formula; system; functional; remark; result
aqueous etch step in which HF breaks the Si-O bond of the Ga-silicate cluster SiF3-OGa(OH)2(H2O); 3 extra explicit H2O, [etchant] = 1 M, associative pathway; PBE0-D3(BJ)/SMD//B3LYP-D4; "this method missed its lab check; includes the metal's uptake of water; the metal may hold too few waters; forms with a further bridge, which can be much lower, were left out"; "ΔG(INT3, adduct) vs. separated reactants at 25 °C -15.8 kJ/mol; ΔG for forming the fourth intermediate, an adduct, from the isolated reactants at 25 °C -8.3 kJ/mol; G(TS5, Si–O cleavage) − G(separated reactants) at 25 °C 18.3 kJ/mol; product-complex free energy at 25 °C, referenced to the free reactants -1.7 kJ/mol"
Zr–O bond cleavage in Zr(OH)3-OZr(OH)3 (a cluster model of ZrO2) by HF2⁻ in aqueous solution; 2 additional explicit water molecules, 1 M etchant, pathway in which the metal first binds the incoming group; ωB97M-V/SMD//B3LYP-D4; "this method missed its lab check; includes the metal's uptake of water; the metal may hold too few waters; forms with a further bridge, which can be much lower, were left out"; "free energy of intermediate 3 with respect to the isolated reactants at 25 °C (bond not yet cleaved, metal bearing a new group other than water) -150.0 kJ/mol; free energy of the Zr–O bond-breaking transition state TS4 relative to the isolated reactants at 25 °C -88.8 kJ/mol; product-complex free energy at 25 °C, referenced to the free reactants -101.7 kJ/mol"
cleavage of the Si–N bond of the silicon nitride cluster model Si(NH2)3-NH2 by NH3 in aqueous solution; 3 extra explicit H2O, [etchant] = 1 M, associative pathway; ωB97M-V/SMD//B3LYP-D4; this method missed its lab check; "ΔG(INT3, adduct) vs. separated reactants at 25 °C 58.2 kJ/mol; product-complex free energy at 25 °C, referenced to the free reactants 5.9 kJ/mol"
H2O2-mediated Nb–O bond scission in the Nb2O5 model cluster NbO(OH)2-ONbO(OH)2 in water without cleavage of the etchant's O–O bond; 3 additional explicit water molecules, 1 M etchant, pathway in which the metal first binds the incoming group; ωB97M-V/SMD//B3LYP-D4; "this method missed its lab check; includes the metal's uptake of water; the metal may hold too few waters; forms with a further bridge, which can be much lower, were left out"; "free energy of intermediate 3 with respect to the isolated reactants at 25 °C (bond not yet cleaved, metal bearing a new group other than water) -54.5 kJ/mol; product-complex free energy at 25 °C, referenced to the free reactants -26.2 kJ/mol"